Simulation summary

- monoclinic BaSr2CdGe4Si [Cm]: r²SCAN DOS within ~0.4 eV of E_F 0.209 states/eV per atom
- hexagonal LaIr3Ge2 [P6/mmm], Lu incorporated on the La sublattice (Lu_La), substitution level 1/6: PBE DOS within ~0.4 eV of E_F 0.335 states/eV per atom
- monoclinic Ti4Ge3Si5 [C2]: AM05 DOS within ~0.4 eV of E_F 0.371 states/eV per atom
- orthorhombic VMoB4 [Pmmm], neutral antisite vanadium on the Mo sublattice, supercell size: 24 atoms: PBEsol DOS within ~0.4 eV of E_F 0.443 states/eV per atom
- monoclinic PdNi7Ge4Si4 [Pm], neutral antisite Pd on the Ge sublattice (Pd_Ge) (next to 6 Ni and 2 Si), supercell size: 32 atoms: PBEsol DOS within ~0.4 eV of E_F 0.332 states/eV per atom
- trigonal Al2Cu [P-3m1], neutral Cu interstitial (Cu_i), supercell size: 27 atoms: PBEsol DOS within ~0.4 eV of E_F 0.269 states/eV per atom
- NbMoS2Se2 [P-6m2], neutral Mo-on-Nb antisite, 24-atom cell: GFN1-xTB (tight binding) (remark: doubtful: it relaxed to a cell whose proportions differ from the given one's by over 8%) DOS within ~0.4 eV of E_F 0.617 states/eV per atom
- rhombohedral RuCoAl4 [R-3m], Ge incorporated on the Al sublattice (Ge_Al) (4-fold site), dopant: Ge, 25%: WC DOS within ~0.4 eV of E_F 0.516 states/eV per atom